Simulation summary

With r2SCAN meta-GGA, we obtain for an O atom (bonded to 2 Ga and 1 Zn; 3.69 Å from the defect) at an O vacancy holding one H (charge +1; as H on metal; the missing O was bonded to 3 In and 1 Zn; nearest metals In at 2.1 Å, In at 2.3 Å, In at 2.4 Å, Zn at 2.4 Å and Zn at 3.0 Å) in InGaZnO4 in the amorphous state (remark: such values missed their lab check; a learned potential made the glass) an electric quadrupole coupling constant C_Q of the O-17 nucleus of 3.85 MHz and an electric-field-gradient (EFG) asymmetry η of 0.82.